Within r2SCAN+rVV10, GeAsSe (#12) is found to have a mean on site force constant (Ge) of 193 N/m, a mean on site force constant (As) of 141 N/m and a mean on site force constant (Se) of 122 N/m.

CeCdTl (#194) was studied in DFT (PBEsol), where its current weighted mean free path at 300 K equals 1.7 nm and its size of the currents spin polarisation equals 0.0 %.

Within DFT (r2SCAN), RhAsP (P21/c) is found to have a vibrational free energy (50 K) of 47 meV/atom, a vibrational free energy (100 K) of 46 meV/atom, a vibrational free energy (200 K) of 35 meV/atom, a vibrational free energy (298 K) of 14 meV/atom, a vibrational free energy (600 K) of -87 meV/atom and a vibrational free energy (1000 K) of -281 meV/atom.

Within DFT (r2SCAN), Ru₂Si (#62) is found to have a resistivity at 300 K (a) of 58 μΩ cm, a resistivity at 300 K (b) of 26 μΩ cm and a resistivity at 300 K (c) of 47 μΩ cm.